First-principles data

the (20-1) HfTa5C4 surface in C2/m (top layer half a plane of Ta, then 2 C) was studied in r²SCAN, where its surface energy σ equals 3.48 J/m^2.

Within r²SCAN+U+rVV10, the (100) Mn(H2PO4)2·2H2O surface in P21/c (top layer half a plane of O, then H) is found to have a surface energy σ of 0.37 J/m^2.

The (112) surface of Zr6ON2 in Pnnm (ending in Zr over Zr and N) was studied in r²SCAN, where its surface energy σ equals 1.88 J/m^2.

Within r²SCAN, the (111) surface of ZrIr in Pm-3m (ending in half a plane of Ir over Zr) is found to have a surface energy σ of 1.69 J/m^2.